Calculated properties

## the gas-phase dissociation ZrMeCl3 → ZrMeCl2 + Cl
B2GP-PLYP-D3(BJ)//ωB97X-D3(BJ) results
remark: not checked against measurements
bond dissociation energy D_0: 5.16 eV

## gas-phase dissociation In(NHMe) → In + NHMe
ωB97M-V//ωB97X-D3(BJ) results
remark: not checked against measurements
bond dissociation energy D_0: 2.66 eV

## dissociation of Si(O)H into SiH and O in the gas phase
B2GP-PLYP-D3(BJ)//ωB97X-D3(BJ) results
remark: not checked against measurements
bond dissociation energy D_0: 6.02 eV

## the gas-phase dissociation SOBr2 → SOBr + Br
CCSD(T)//ωB97X-D3(BJ) results
remark: not checked against measurements
bond dissociation energy D_0: 1.57 eV

## gas-phase dissociation InMe2(NEtMe) → InMe(NEtMe) + CH3
ωB97M-V//ωB97X-D3(BJ) results
remark: not checked against measurements
bond dissociation energy D_0: 2.75 eV

## the gas-phase dissociation SiHFI → SiHF + I
PBE0-D3(BJ)//ωB97X-D3(BJ) results
remark: not checked against measurements
bond dissociation energy D_0: 2.15 eV

## gas-phase dissociation ZnEtF → ZnEt + F
CCSD(T)//ωB97X-D3(BJ) results
remark: not checked against measurements
bond dissociation energy D_0: 5.58 eV

## gas-phase dissociation SiMe3(iBu) → SiMe3 + iBu
B2GP-PLYP-D3(BJ)//ωB97X-D3(BJ) results
remark: not checked against measurements
bond dissociation energy D_0: 3.72 eV

## gas-phase dissociation BMe3(NMe3) → BMe3 + NMe3
B2GP-PLYP-D3(BJ)//ωB97X-D3(BJ) results
remark: not checked against measurements
bond dissociation energy D_0: 0.63 eV

## dissociation of GeF(OH)3 into Ge(OH)3 and F in the gas phase
PBE0-D3(BJ)//ωB97X-D3(BJ) results
remark: not checked against measurements
bond dissociation energy D_0: 5.29 eV

## gas-phase AlH2(CF3) fragmentation yielding AlH2 and CF3
r²SCAN-D4//ωB97X-D3(BJ) results
remark: not checked against measurements
bond dissociation energy D_0: 3.09 eV

## dissociation of PdH2 into PdH and H in the gas phase
B2GP-PLYP-D3(BJ)//ωB97X-D3(BJ) results
remark: not checked against measurements; a species has a lower, rearranged form
bond dissociation energy D_0: 1.05 eV

## the gas-phase dissociation Ru(CO)3(PMe3) → Ru(CO)3 + PMe3
ωB97M-V//ωB97X-D3(BJ) results
remark: not checked against measurements
bond dissociation energy D_0: 2.05 eV

## gas-phase InCl2(AsH3) fragmentation yielding InCl2 and AsH3
B2GP-PLYP-D3(BJ)//ωB97X-D3(BJ) results
remark: not checked against measurements
bond dissociation energy D_0: 0.42 eV

## the gas-phase dissociation ZnCl2(NCMe) → ZnCl(NCMe) + Cl, NCMe: acetonitrile
B2GP-PLYP-D3(BJ)//ωB97X-D3(BJ) results
remark: not checked against measurements
bond dissociation energy D_0: 4.56 eV

## gas-phase dissociation SnH3(vinyl) → SnH2(vinyl) + H
PBE0-D3(BJ)//ωB97X-D3(BJ) results
remark: not checked against measurements
bond dissociation energy D_0: 3.06 eV

## Al–S bond in gas-phase AlS
CCSD(T)//ωB97X-D3(BJ) results
remark: not checked against measurements
bond dissociation energy D_0: 4.11 eV

## dissociation of PtOF into PtO and F in the gas phase
B2GP-PLYP-D3(BJ)//ωB97X-D3(BJ) results
remark: not checked against measurements; a ground state's spin is unsure
bond dissociation energy D_0: 3.68 eV

## gas-phase dissociation Al(OEt)2 → Al(OEt) + OEt
CCSD(T)//ωB97X-D3(BJ) results
remark: not checked against measurements; a structure keeps a stray imaginary mode
bond dissociation energy D_0: 2.73 eV

## dissociation of FeF3 into FeF2 and F in the gas phase
r²SCAN-D4//ωB97X-D3(BJ) results
remark: not checked against measurements
bond dissociation energy D_0: 3.94 eV

## gas-phase dissociation MoCl3(NEtMe) → MoCl3 + NEtMe
r²SCAN-D4//ωB97X-D3(BJ) results
remark: not checked against measurements
bond dissociation energy D_0: 2.88 eV

## dissociation of SeF5 into SeF4 and F in the gas phase
CCSD(T)//ωB97X-D3(BJ) results
remark: not checked against measurements
bond dissociation energy D_0: 1.20 eV

## gas-phase SiH2(OH)2 fragmentation yielding SiH2(OH) and OH
r²SCAN-D4//ωB97X-D3(BJ) results
remark: not checked against measurements
bond dissociation energy D_0: 5.35 eV

## the gas-phase dissociation Fe(C2H4)(CO)3 → Fe(C2H4)(CO)2 + CO
r²SCAN-D4//ωB97X-D3(BJ) results
remark: not checked against measurements; a ground state's spin is unsure
bond dissociation energy D_0: 1.63 eV

## dissociation of CO(OH)2 into C(OH)2 and O in the gas phase, parent molecule: carbonic acid
PBE0-D3(BJ)//ωB97X-D3(BJ) results
remark: not checked against measurements
bond dissociation energy D_0: 6.81 eV

## gas-phase Se(OH)2 fragmentation yielding Se(OH) and OH
CCSD(T)//ωB97X-D3(BJ) results
remark: not checked against measurements
bond dissociation energy D_0: 2.90 eV

## the gas-phase dissociation SiHFClBr → SiHClBr + F
r²SCAN-D4//ωB97X-D3(BJ) results
remark: not checked against measurements
bond dissociation energy D_0: 6.40 eV

## the gas-phase dissociation SiEtCl2 → SiCl2 + C2H5
PBE0-D3(BJ)//ωB97X-D3(BJ) results
remark: not checked against measurements
bond dissociation energy D_0: 2.00 eV

## dissociation of BHI2 into BI2 and H in the gas phase
PBE0-D3(BJ)//ωB97X-D3(BJ) results
remark: not checked against measurements
bond dissociation energy D_0: 4.14 eV

## dissociation of GeF(NH2)3 into Ge(NH2)3 and F in the gas phase
r²SCAN-D4//ωB97X-D3(BJ) results
remark: not checked against measurements
bond dissociation energy D_0: 5.46 eV

## the gas-phase dissociation GeF3Br → GeF2Br + F
CCSD(T)//ωB97X-D3(BJ) results
remark: not checked against measurements
bond dissociation energy D_0: 5.32 eV

## gas-phase homolysis Sr(C3H5) → Sr + C3H5• (allyl)
PBE0-D3(BJ)//ωB97X-D3(BJ) results
remark: not checked against measurements
bond dissociation energy D_0: 1.63 eV